Simulation summary

[r²SCAN] BeMgSe2 (space group Cm): hole polaron mass = 0.95 m_e
[r²SCAN] 4H-AlN (space group P63mc): hole polaron mass = 3.3 m_e
[r2SCAN+rVV10 and r2SCAN] BeCd3Te4 (space group P-43m): hole polaron mass = 0.89 m_e
[r²SCAN] SrB2S4 (space group P2_1/c): hole polaron mass = 2.9 m_e
[r2SCAN+rVV10 and r2SCAN] BaSr3Sb2O (space group I4mm): hole polaron mass = 0.44 m_e
[r²SCAN] Dy2O3 (space group P-3m1): hole polaron mass = 2.3 m_e
[r²SCAN] BaGaON (space group Pca21): hole polaron mass = 2.4 m_e
[r²SCAN] BeCN2 (space group I-4m2): hole polaron mass = 1.3 m_e